{"formula": "the gas-phase reaction Si(vinyl)4 → SiH(vinyl)3 + C2H2", "xc": "ωB97M(2)//PBE0-D3(BJ)", "remark": "not checked against measurements", "reaction enthalpy at 298 K [kJ/mol]": 177.7}